Q: What does ωB97M-V/SMD//B3LYP-D4 give for the aqueous cleavage of the Si-Si bond of Si(OH)3-SiH2CH3 (a cluster model of carbon-doped silicon) by F⁻ (3 additional explicit water molecules, 1 M etchant, associative mechanism) (remark: this method missed its lab check)?
A: The gas-phase electronic energy component of the Gibbs free energy of activation at 25 °C is -98.9 kJ mol⁻¹, the continuum solvation term of the activation Gibbs energy ΔG‡ at 25 °C is 100.5 kJ mol⁻¹, the zero-point energy contribution to the Gibbs free energy of activation at 25 °C is 12.1 kJ mol⁻¹, the thermal enthalpy component of the free energy barrier at 25 °C is -4.7 kJ mol⁻¹ and the −TΔS‡ at 25 °C is 64.9 kJ mol⁻¹.

Q: What does B3LYP-D4/C-PCM give for the first transition state in the aqueous cleavage of the Si-O bond of Si(OH)3-OPO(OH)2 (a cluster model of phosphosilicate glass) by H2F3⁻ (3 further explicit waters, etchant at 1 mol/L, associative path; at this point: Si-F forms and 4 H transfers)?
A: The distance between the central Si and the leaving O is 1.668 Å, the magnitude of the imaginary vibrational frequency is 198 cm⁻¹, the silicon–fluorine separation along the forming bond is 2.141 Å and the ∠(incoming group···central atom–leaving group) is 84 °.

Task: estimate the DFT (r2SCAN) result for an O atom (bonded to 3 In and 1 Ga; 3.34 Å from the defect) at an O vacancy (charge 0; the missing O was bonded to 1 In and 2 Ga; nearest metals Ga at 1.5 Å, In at 1.6 Å, Ga at 2.6 Å, Ga at 3.3 Å and In at 3.4 Å) in amorphous ternary oxide containing indium and gallium in a mole ratio of 1 to 1 (remark: such values missed their lab check; a learned potential made the glass).
Answer: oxygen-17 quadrupolar coupling C_Q 1.72 MHz and EFG asymmetry parameter η 0.52

Task: estimate the DFT (r2SCAN) result for cadmium-site tungsten (WCd) in CdTe (most stable geometry for each charge state) (remark: not checked against measurements).
Answer: lowest principal value of the force dipole tensor at defect charge q = +1, Fermi level at the top of the valence band (positive when it dilates the crystal) -1.9 eV, intermediate principal component of the defect elastic dipole in charge state +1, Fermi energy at the valence-band maximum, positive for a defect that expands the host -1.9 eV and largest principal value of the elastic dipole tensor in charge state +1 with the Fermi level at the VBM (positive for lattice expansion) 1.4 eV